Calculated properties

| formula | symmetry | case | functional | remark | result |
|---|---|---|---|---|---|
| Zr3VC4 | #65 | - | r²SCAN | - | computed band gap 0.00 eV |
| BBr3 | #176 | at p = 1 GPa | vdW-DF-cx | - | lowest optical phonon at the zone centre (negative if imaginary) 44.92 cm⁻¹ |
| GaAl2N3 | I4/mmm | -2.4% biaxial strain in the (001) plane | PET-OMat-S (machine-learned potential) | - | energy relative to the unstrained cell 14.31 meV/atom; mean in-plane stress, positive in tension -11.49 GPa |
| GaAlNP | R3m | +0.5% biaxial strain in the (0001) plane | r²SCAN | - | lattice constant a 3.537 Å; lattice constant c 17.32 Å; density 3.762 g/cm³; mean distance to the nearest neighbour 2.036 Å; shortest distance from Ga to its first shell of neighbours 2.126 Å; longest distance from Ga to its first shell of neighbours 2.324 Å |
| PrNiB2 | Amm2 | - | GGA-PBEsol | - | net moment 0.00 μB per atom |
| Cs2Ba2BiSb | P-4m2 | - | GGA-PBEsol | - | shear modulus (Hill average) 5.34 GPa; Young's modulus (Hill average) 14.51 GPa; elastic constant C11 23.83 GPa; elastic constant C12 16.30 GPa; elastic constant C13 11.22 GPa |
| MgGa2Te2Se2 | #5 | - | r²SCAN | - | longitudinal speed of sound in a polycrystal 3.550 km/s; transverse speed of sound in a polycrystal 2.003 km/s; elastic Debye temperature 215.6 K |
| TaRu4Al3 | #123 | - | HSE06 | doubtful: it includes the strain energy of another functional's geometry | energy of formation -0.94 eV per atom |
| IrNiGeSi | Pmn21 | - | LDA | - | computed band gap 0.00 eV |
| Nb4TiN5 | #38 | - | GGA-PBEsol | - | resistivity at 300 K 26.7 μΩ cm |
| WRu2Ga | #225 | - | PET-OMAD-S (machine-learned potential) | - | energy of formation -0.15 eV per atom |
| Cd3Hg3S2Se4 | #156 | - | MS-B86bl | - | energy of formation -0.35 eV per atom |
| ordered Ga0.25Al0.75N | #156 | - | HSE06+BSE | - | refractive index at 589 nm with excitons 2.255 |
| AgIn2 | #225 | - | r²SCAN | - | density of states within about 0.4 eV of the Fermi level 0.363 states/eV per atom; highest zone-centre vibration of the computed cell 149.9 cm⁻¹ |
| Sr2CdPbTe4 | #10 | - | r²SCAN | - | lowest optical phonon at the zone centre (negative if imaginary) 31.18 cm⁻¹; mean electronic relative permittivity 8.401; long-wavelength refractive index (mean over directions) 2.898 |
| ZnLaYAl | #216 | - | HSE06 | - | density of states within about 0.2 eV of the Fermi level 0.515 states/eV per atom; mean Fermi velocity 4.390 10⁵ m/s; shear modulus (Hill average) 38.90 GPa; Young's modulus (Hill average) 94.89 GPa; elastic constant C11 87.42 GPa; elastic constant C12 40.88 GPa |